C on Si's site near the interface of pseudomorphic Si0.75Ge0.25 on Si(001) (3.4 Å into the Si from interface 1) was studied in r2SCAN meta-GGA (remark: one site in one model; shallow levels aren't counted), where its lowest-energy charge state over the entire Si₀.₇₅Ge₀.₂₅ bandgap equals 0.00 e.
Within TASK, an intact Si–Si bond near the interface between SiO₂ and relaxed Si₀.₇₅Ge₀.₂₅(001) (1.3 Å into the Si0.75Ge0.25 from interface 2, at a site bonded to 2 O + 2 Si) (remark: one site in one model; shallow levels aren't counted) is found to have a lowest-energy charge state over the entire Si₀.₇₅Ge₀.₂₅ bandgap of 0.00 e.